Calculated properties

Compound, Space group, Case, Functional, Remark, top zone-centre optical mode [1/cm]
GaZr2B, R-3m, -, GGA-PBEsol, without LO-TO splitting, 504
Ta7CaO9, P4/mmm, -, GGA-PBEsol, without LO-TO splitting, 715
Sn4InMg3, Pmmm, -, PET-MAD-S 1.6 (machine-learned potential), without LO-TO splitting, 193
NiFe2B2, P4/mbm, -, LDA, doubtful; without LO-TO splitting, 768
C10H9NO2, P2_1, under 1 GPa, rVV10, without LO-TO splitting, 3139
IrMg2Ca, Cmcm, -, PET-OMAD-S (machine-learned potential), without LO-TO splitting, 289
PbFeHf, Pnma, -, PET-OMat-S (machine-learned potential), without LO-TO splitting, 232
Ni5Pt3, P4/mmm, -, PET-OMat-S (machine-learned potential), without LO-TO splitting, 253
C5H3At2N, Fmm2, -, HSE06+D3(BJ), without LO-TO splitting, 3232
InGeSb, R3m, -, PET-OMAD-S (machine-learned potential), without LO-TO splitting, 169
AlPd3, I4/mmm, -, GGA-PBEsol, without LO-TO splitting, 244
PbAg7, Fm-3m, -, SevenNet-0 (machine-learned potential), without LO-TO splitting, 145
AlCdAuTe3, Cm, -, PET-MAD-S 1.6 (machine-learned potential), without LO-TO splitting, 323
NiRuZrHf, P4mm, -, SevenNet-l3i5 (machine-learned potential), without LO-TO splitting, 213
SnAg2GeTe4, Fmm2, -, PET-OMat-S (machine-learned potential), without LO-TO splitting, 202
Ni7Pt3Fe2, C2/m, -, GGA-PBEsol, without LO-TO splitting, 270